First-principles data

0.25 ML O(hcp)/Ru(0001)-(2×2), C atom (bonded to 2 H, C and Zn; C-C 1.52 Å, C-Zn 1.95 Å) of intact adsorbed ZnEt2, adsorption density 0.57 nm⁻²
functional: RPBE ΔSCF on r²SCAN+rVV10 geometries
remark: not checked against measurements; at best metastable, as a reacted form is lower
core-level C 1s binding-energy shift (relative to C bonded to 2 H, C and Zn in gaseous ZnEt2, after adding the adsorbate-free surface's work function): -1.13 eV